| Formula | Space group | Case | Theory | Remark | Result |
|---|---|---|---|---|---|
| AlN(0001) with 75% F coverage relative to the top-layer Al sites | - | surface Al atom (bonded to F and 3 N; 1.7 Å below the adsorbate-free surface's top heavy atom) beside reacted AlMe2Cl (split into C2H6Al (on Al and F) and Cl (on Al)), adsorbed at a surface density of 1.00 × 10¹⁴ per cm² | HSE06 ΔSCF on r2SCAN+rVV10 geometries | its lab check passed, but had no case like this; the slab has an unscreened polarization field; the slab's own field lowers the top's lines by roughly 0.55 eV against the substrate's; other products may be lower | aluminum 2p3/2 core-electron binding energy shift (ΔCEBE) from the same level in the substrate -0.32 eV |
| the gas-phase silylation SiF4 + Si2H6 → SiH3SiF3 + SiH3F | - | - | transition-state theory with Eckart tunneling on ωB97M-V//ωB97X-D3(BJ) | not checked against measurements | log₁₀ reaction probability per collision (100 °C, high-pressure limit) -37.0; log₁₀ reaction probability per collision (200 °C, high-pressure limit) -30.2; log₁₀ reaction probability per collision (300 °C, high-pressure limit) -25.7; log₁₀ reaction probability per collision (400 °C, high-pressure limit) -22.5 |
| alpha-Al$_{2}$O$_{3}$ | R$\bar{3}$c | substitutional P impurity at the Al site, q = +2, defect density 1×10²⁰ cm⁻³, RTA at 300 K, without phonon-carrier scattering | PBEsol (partly with r2SCAN force constants) + T-matrix and Boltzmann transport | the same calculation in r2SCAN missed its lab check on dopants that give free carriers; the defect's scattering is probably a little low | vibrational frequency below which modes carry 50% of the phonon heat flux 4.4 THz; phonon mean free path at 50% cumulative thermal conductivity 57 nm |
| one Hf atom on defect-free freestanding single-layer 1T-PtS$_{2}$ | - | - | r2SCAN+rVV10 | not checked against measurements; a trap on the path costs more to leave | penetration barrier through the sheet from the landing site 0.46 eV |
| cubic AlRu | Pm$\bar{3}$m | under (112)[$\bar{1}$$\bar{1}$1] shear, all other stress components relaxed | r²SCAN | past the first instability in r2SCAN | lowest phonon frequency at 24.5% shear strain (small-supercell wavevectors, translational modes excluded, negative if imaginary) -2.39 THz |
| N$_{2}$H$_{4}$* → 2 NH$_{2}$* on Ir(211) | - | - | harmonic transition-state theory on r2SCAN+rVV10//rev-vdW-DF2 | the same calculation in rev-vdW-DF2 missed its lab check on barriers | log10 k$_{f}$(200 °C) in s⁻¹ 11.3; log10 k$_{f}$(300 °C) in s⁻¹ 11.7; log10 k$_{f}$(400 °C) in s⁻¹ 12.0; log10 k$_{b}$ (s⁻¹ per site, unit coverages) at 300 °C -11.3; reactive sticking coefficient at 300 °C (log10) 0.0 |
| low-density amorphous InGaZnO$_{4}$ (4.75 g/cm³) | - | O atom (bonded to 2 Ga and 1 Zn at 1.82 to 2.01 Å) (the higher in coupling of 2 such), undefected host, quenched structure no. 2 | LAK on r2SCAN geometries | such values missed their lab check; a learned potential made the glass | ¹⁷O NMR quadrupolar coupling parameter C_Q 5.42 MHz |
| gas-phase electron–SiCl$_{2}$I collision process yielding the SiClI⁺ fragment ion, a neutral Cl atom and 2 free electrons | - | - | r2SCAN-D4//ωB97X-D3(BJ) | not checked against measurements | E$_{th}$ (thermochemical, 0 K) 12.02 eV |